Simulation summary

| compound | symmetry | system | theory | result |
|---|---|---|---|---|
| Al3GaCu2 | P-4m2 | (001) facet, top layer GaAl, then Cu and, on the other side, top layer Cu, then 2 Al | r2SCAN | average surface energy 1.62 J m⁻²; azimuthally averaged mean surface stress (tensile > 0) 0.6 N/m |
| FeGeAsO | P4/nmm | (001) facet, top layer Fe2O2, then As and, on the other side, top layer As, then 2 Ge | r²SCAN+rVV10 | average surface energy 0.20 J m⁻²; azimuthally averaged mean surface stress (tensile > 0) 0.0 N/m |
| CuZr3 | P4/mmm | (001) facet, top layer Cu, then Zr and, on the other side, top layer Zr, then Zr and Zr | r2SCAN | average surface energy 1.80 J m⁻²; azimuthally averaged mean surface stress (tensile > 0) 1.1 N/m |
| CuGeAsTe | R3m | (01-12) facet, top layer CuGe, then AsTe and, on the other side, top layer AsTe, then CuGe | r²SCAN+rVV10 | average surface energy 0.45 J m⁻²; azimuthally averaged mean surface stress (tensile > 0) 1.9 N/m |
| AlGaFe | Pmmm | (010) facet, top layer FeAl, then Ga and, on the other side, top layer Ga, then FeAl | r2SCAN | average surface energy 1.56 J m⁻²; azimuthally averaged mean surface stress (tensile > 0) 0.9 N/m |
| IrUSi3 | I4mm | (101) facet, top layer Si, then Si and Ir and, on the other side, top layer U, then Si | r2SCAN | average surface energy 1.52 J m⁻²; azimuthally averaged mean surface stress (tensile > 0) 1.5 N/m |
| AgCu3O2 | R-3m | (01-15) surface, ending in half a plane of AgCu over O | r2SCAN | average surface energy 0.54 J m⁻²; azimuthally averaged mean surface stress (tensile > 0) 0.5 N/m |
| Al3CuY3 | C2/m | (001) facet, top layer Y, then Cu and, on the other side, top layer Al, then Y | r2SCAN | average surface energy 1.21 J m⁻²; azimuthally averaged mean surface stress (tensile > 0) 0.9 N/m |
| μ-Co6Nb7 | - | (10-11) facet, top layer Nb, then Co and, on the other side, top layer Nb, then 2 Co | r2SCAN | average surface energy 2.70 J m⁻²; azimuthally averaged mean surface stress (tensile > 0) 2.4 N/m |
| sulvanite Cu3VS4 | P-43m | (111) surface, ending in V over 3 S and, on the other side, ending in 3 Cu over S | r2SCAN | average surface energy 0.68 J m⁻²; unoccupied surface-state position below the conduction band edge 1.04 eV; azimuthally averaged mean surface stress (tensile > 0) 0.3 N/m |
| α-LaSc3B4O12 | - | (001) facet, top layer 2 O, then Sc and, on the other side, top layer O, then O and B | r2SCAN | average surface energy 0.92 J m⁻²; E − E_VBM of occupied surface states 0.71 eV; azimuthally averaged mean surface stress (tensile > 0) 1.3 N/m |
| AgMg4Ca | Pmma | (100) facet, top layer CaMgAg, then Mg and, on the other side, top layer Mg, then Mg and Mg | r2SCAN | average surface energy 0.84 J m⁻²; azimuthally averaged mean surface stress (tensile > 0) 0.4 N/m |
| LaAgSb2 | P4/nmm | (001) surface, ending in 2 Sb over La and, on the other side, ending in La over Sb | r²SCAN+rVV10 | average surface energy 1.26 J m⁻²; azimuthally averaged mean surface stress (tensile > 0) -0.2 N/m |
| Sc6CoSb2 | P-62m | (0001) surface, ending in Sc3Sb2 over Sc3Co and, on the other side, ending in Sc3Co over Sc3Sb2 | r2SCAN | average surface energy 1.27 J m⁻²; azimuthally averaged mean surface stress (tensile > 0) 0.5 N/m |
| Fe3MgSr4O12 | Im-3m | (110) facet, top layer half a plane of O, then half a plane of O and Sr2Fe2O2 and, on the other side, top layer half a plane of O, then half a plane of O and Sr2MgFeO2 | r2SCAN | average surface energy 1.22 J m⁻²; azimuthally averaged mean surface stress (tensile > 0) -0.2 N/m |
| In2ZnZr3 | P4/mmm | (001) facet, top layer Zr, then Zn and, on the other side, top layer In, then Zr and In | r2SCAN | average surface energy 1.82 J m⁻²; azimuthally averaged mean surface stress (tensile > 0) 1.1 N/m |
| Mo2Cu3Ga8 | I-43d | (100) surface, ending in 4 Cu over Mo2Cu and, on the other side, ending in Mo2Cu over 4 Ga | r2SCAN | average surface energy 1.69 J m⁻²; azimuthally averaged mean surface stress (tensile > 0) 0.5 N/m |
| W3V5 | Cmmm | (110) facet, top layer 2 V, then VW and, on the other side, top layer VW, then VW and VW | r2SCAN | average surface energy 3.28 J m⁻²; azimuthally averaged mean surface stress (tensile > 0) 2.0 N/m |
| La3YAl8 | P3m1 | (0001) surface, ending in Al over La and, on the other side, ending in La over 3 Al | r2SCAN | average surface energy 1.03 J m⁻²; azimuthally averaged mean surface stress (tensile > 0) 1.4 N/m |
| Al2Np | Fd-3m | (100) facet, top layer 2 Al, then Np and, on the other side, top layer Np, then 2 Al | r2SCAN | average surface energy 1.68 J m⁻²; azimuthally averaged mean surface stress (tensile > 0) 0.9 N/m |
| AlMg4Y5 | P4/mmm | (001) facet, top layer Y, then Al and, on the other side, top layer Mg, then Y, Mg, Y and Mg | r2SCAN | average surface energy 1.05 J m⁻²; azimuthally averaged mean surface stress (tensile > 0) 1.5 N/m |
| Mg2Cd2TeSe3 | C2 | (001) surface, ending in half a plane of Cd over Te and, on the other side, ending in half a plane of Cd over Se | r²SCAN+rVV10 | average surface energy 0.67 J m⁻²; E − E_VBM of occupied surface states 0.85 eV; azimuthally averaged mean surface stress (tensile > 0) 0.4 N/m |
| ZrAl3-type InPd3 | I4/mmm | (101) facet, top layer Pd, then Pd, Pd and In and, on the other side, top layer Pd, then Pd and In | r2SCAN | average surface energy 1.59 J m⁻²; azimuthally averaged mean surface stress (tensile > 0) 1.2 N/m |
| Sn3PdIr2Y3 | P-62m | (0001) facet, top layer Y3Pd, then Ir2Sn3 and, on the other side, top layer Ir2Sn3, then Y3Pd | r2SCAN | average surface energy 1.47 J m⁻²; azimuthally averaged mean surface stress (tensile > 0) 0.6 N/m |
| Co4MgTb | F-43m | (111) facet, top layer Tb, then 3 Co and, on the other side, top layer Co, then Mg | r2SCAN | average surface energy 1.69 J m⁻²; azimuthally averaged mean surface stress (tensile > 0) 2.9 N/m |
| Sr3OsO6 | P-1 | (010) surface, ending in Sr over O and, on the other side, ending in O over Sr | r2SCAN | average surface energy 1.01 J m⁻²; azimuthally averaged mean surface stress (tensile > 0) 1.4 N/m |
| AlGaZn2La | Imm2 | (011) facet, top layer Zn, then Zn and Ga and, on the other side, top layer La, then Al | r2SCAN | average surface energy 1.33 J m⁻²; azimuthally averaged mean surface stress (tensile > 0) 0.6 N/m |
| Fe2La3O10 | C2/m | (110) facet, top layer O, then Fe, O and La and, on the other side, top layer O, then O | r2SCAN | average surface energy 0.78 J m⁻²; azimuthally averaged mean surface stress (tensile > 0) 1.0 N/m |
| CuAgPSe4 | I-4 | (101) facet, top layer Se, then Ag and, on the other side, top layer Se, then Cu | r²SCAN+rVV10 | average surface energy 0.32 J m⁻²; azimuthally averaged mean surface stress (tensile > 0) -0.1 N/m |
| Cu2Bi2O2TeSe | P4mm | (101) facet, top layer Te, then O and, on the other side, top layer Se, then Cu | r2SCAN | average surface energy 0.52 J m⁻²; azimuthally averaged mean surface stress (tensile > 0) -0.2 N/m |
| Ir6Sn5B2 | P-62m | (10-11) surface, ending in Ir2SnB over Sn and, on the other side, ending in Sn over Ir | r2SCAN | average surface energy 1.59 J m⁻²; azimuthally averaged mean surface stress (tensile > 0) 2.0 N/m |
| Nb3AsTe3 | P63/m | (11-20) facet, top layer Te (out of NbTe2), then Nb and, on the other side, top layer Te, then Nb, NbTe (out of NbTe2) and NbTe2 | r2SCAN | average surface energy 0.91 J m⁻²; azimuthally averaged mean surface stress (tensile > 0) 0.5 N/m |